- melt-quenched amorphous In–Ga–Zn–O (14.3 at.% In, 14.3 at.% Ga, 14.3 at.% Zn and 57.1 at.% O), B at the Ga position (BGa), mean value for the sites sampled: DFT-HSE06 (remark: this method failed its lab check; a learned potential made the glass; the carrier often lies away from the defect) transition level ε(+/0) measured from the VBM 0.58 eV, transition level ε(+/0) measured down from the CBM 2.11 eV
- melt-quenched amorphous Ti–O (33.3 at.% Ti and 66.7 at.% O), interstitial K (K_i), mean value for the sites sampled: DFT-HSE06 (remark: this method failed its lab check; a learned potential made the glass; the carrier often lies away from the defect) transition level ε(+/0) measured from the VBM 3.54 eV, transition level ε(+/0) measured down from the CBM 0.70 eV
- melt-quenched amorphous Al–O (40 at.% Al and 60 at.% O), Br at the O position (BrO), mean value for the sites sampled: DFT-HSE06 (remark: this method failed its lab check; a learned potential made the glass; the carrier often lies away from the defect) transition level ε(+/0) measured from the VBM 5.10 eV, transition level ε(+/0) measured down from the CBM 0.36 eV, transition level ε(0/-) measured from the VBM 4.55 eV, transition level ε(0/-) measured down from the CBM 0.91 eV, transition level ε(+/-) measured from the VBM 4.83 eV, transition level ε(+/-) measured down from the CBM 0.64 eV
- melt-quenched amorphous Zr–O (33.3 at.% Zr and 66.7 at.% O), interstitial B (B_i), mean value for the sites sampled: DFT-r2SCAN (remark: the same calculation in HSE06 failed its lab check; a learned potential made the glass) transition level ε(3+/2+) measured from the VBM 3.41 eV, transition level ε(2+/+) measured from the VBM 3.40 eV, transition level ε(3+/+) measured from the VBM 3.41 eV
- melt-quenched amorphous In–O (40 at.% In and 60 at.% O), Ca at the In position (CaIn), mean value for the sites sampled: DFT-r2SCAN (remark: the same calculation in HSE06 failed its lab check; a learned potential made the glass) transition level ε(0/-) measured from the VBM 0.23 eV
- amorphous HfSiO4, Ge on Hf's site, mean over sites: DFT-HSE06 (remark: this method failed its lab check; a learned potential made the glass; the carrier often lies away from the defect) transition level ε(+/0) measured from the VBM 0.67 eV, transition level ε(+/0) measured down from the CBM 5.27 eV
- melt-quenched amorphous Ge–O (33.3 at.% Ge and 66.7 at.% O), H at the O position (HO), mean value for the sites sampled: DFT-r2SCAN (remark: the same calculation in HSE06 failed its lab check; a learned potential made the glass) transition level ε(+/0) measured from the VBM 2.82 eV, transition level ε(0/-) measured from the VBM 2.97 eV, transition level ε(+/-) measured from the VBM 2.90 eV
- melt-quenched amorphous Sr–Ti–O (20 at.% Sr, 20 at.% Ti and 60 at.% O), Nb at the Ti position (NbTi), mean value for the sites sampled: DFT-HSE06 (remark: this method failed its lab check; a learned potential made the glass; the carrier often lies away from the defect) transition level ε(0/-) measured from the VBM 4.07 eV, transition level ε(0/-) measured down from the CBM 0.73 eV, transition level ε(+/-) measured from the VBM 4.02 eV, transition level ε(+/-) measured down from the CBM 0.78 eV
- amorphous HfAl2O5, Se on O's site, mean over sites: DFT-HSE06 (remark: this method failed its lab check; a learned potential made the glass) transition level ε(2+/+) measured from the VBM 2.43 eV, transition level ε(2+/+) measured down from the CBM 3.30 eV, transition level ε(+/0) measured from the VBM 2.10 eV, transition level ε(+/0) measured down from the CBM 3.63 eV, transition level ε(2+/0) measured from the VBM 2.26 eV, transition level ε(2+/0) measured down from the CBM 3.47 eV
- amorphous Ta2O5, interstitial C, mean over sites: DFT-HSE06 (remark: this method failed its lab check; a learned potential made the glass) transition level ε(4+/2+) measured from the VBM 3.05 eV, transition level ε(4+/2+) measured down from the CBM 1.84 eV, transition level ε(2+/0) measured from the VBM 3.84 eV, transition level ε(2+/0) measured down from the CBM 1.04 eV, transition level ε(0/2-) measured from the VBM 3.80 eV, transition level ε(0/2-) measured down from the CBM 1.09 eV
- melt-quenched amorphous La–Al–O (20 at.% La, 20 at.% Al and 60 at.% O), Si at the O position (SiO), mean value for the sites sampled: DFT-HSE06 (remark: this method failed its lab check; a learned potential made the glass) transition level ε(-/2-) measured from the VBM 3.80 eV, transition level ε(-/2-) measured down from the CBM 1.47 eV, transition level ε(2+/0) measured from the VBM 3.94 eV, transition level ε(2+/0) measured down from the CBM 1.33 eV, transition level ε(0/2-) measured from the VBM 4.13 eV, transition level ε(0/2-) measured down from the CBM 1.14 eV
- melt-quenched amorphous Hf–Si–N–O (18.2 at.% Hf, 18.2 at.% Si, 18.2 at.% N and 45.5 at.% O), P at the Si position (PSi), mean value for the sites sampled: DFT-HSE06 (remark: this method failed its lab check in oxides; a learned potential made the glass) transition level ε(+/-) measured from the VBM 3.17 eV, transition level ε(+/-) measured down from the CBM 1.22 eV